Computed values

Crystal & Symmetry & Functional & Result \\
\hline
FeRbTe2 & No. 119 & r²SCAN linear response & magnon bandwidth by linear response 130 meV; Curie-Weiss temperature by linear response -1089 K; magnon speed by linear response 59.0 km/s \\
CsIrP2O8 & No. 12 & r²SCAN linear response & magnon bandwidth by linear response 73 meV; Curie-Weiss temperature by linear response -251 K; magnon speed by linear response 51.9 km/s \\
NiAc2O4 & No. 71 & r²SCAN linear response & magnon bandwidth by linear response 126 meV; Curie-Weiss temperature by linear response -386 K; magnon speed by linear response 54.3 km/s \\
NdFeN2 & P3121 & r²SCAN linear response & magnon bandwidth by linear response 352 meV; Curie-Weiss temperature by linear response -2145 K; magnon speed by linear response 118.0 km/s \\
Ni2Sr3O5Cl2 & No. 139 & r²SCAN linear response & magnon bandwidth by linear response 233 meV; Curie-Weiss temperature by linear response -293 K; mean-field Néel temperature by linear response 439 K \\
Sr3Tc2O7 & I4/mmm & r²SCAN linear response & magnon bandwidth by linear response 229 meV; Curie-Weiss temperature by linear response -1007 K; magnon speed by linear response 90.5 km/s \\
PdCoK2F6 & No. 123 & r²SCAN linear response & magnon bandwidth by linear response 346 meV; Curie-Weiss temperature by linear response -444 K; magnon speed by linear response 41.4 km/s; mean-field Néel temperature by linear response 875 K \\
BaFe2Se2S2 & C2/m & r²SCAN linear response & magnon bandwidth by linear response 241 meV; Curie-Weiss temperature by linear response -2260 K; magnon speed by linear response 105.2 km/s; mean-field Néel temperature by linear response 1995 K \\